1. Ba6PdTi2O11 in Immm, No. 71: r2SCAN+rVV10 bulk modulus 116 GPa
2. ZrAsTe in P4/nmm: r2SCAN+D4 density 6.69 g/cm³, energy above competing phases 39 meV/atom, states at Fermi level 0.26 per eV per atom
3. InGaTe5 in I-4, No. 82, (101) facet: r2SCAN surface energy 0.3 J/m2
4. Ni3Be2Si4 in Imm2, No. 44: PBEsol logarithmic mean energy of the phonons that couple 21.4 meV, London penetration depth without defects 37 nm, coherence length without defects 165 nm, spread of the superconducting gap over the Fermi surface 34 %, product of λ and the phonons' mean square energy 577 meV²
5. LiMg5Sn5VN12 in Pc, No. 7: r2SCAN formation energy -0.6 eV/atom
6. Mg2CdZnSe4 in I-42m: r2SCAN+rVV10 volume 26 Å³/atom
7. TiWO5 in Cm, No. 8: HSE06 theoretical band gap 2.5 eV
8. LiSr4CeZn4P7 in R3m, No. 160: r2SCAN net magnetic moment 0.0 μB/atom
9. Y5NbMo2O16 in P2/c: PBEsol theoretical least direct gap 1.60 eV
10. ZnI2Cl in C2, (001) surface: r2SCAN surface energy 0.1 J/m2
11. ordered Li2Mg2PtAuIn1.5Al0.5 in Cmm2, No. 35: r2SCAN net magnetic moment 0.0 μB/atom
12. Cs2Ni2W3O12 in P213, No. 198, (110) facet: r2SCAN+U (remark: perhaps lowered by a distortion) surface energy 0.5 J/m2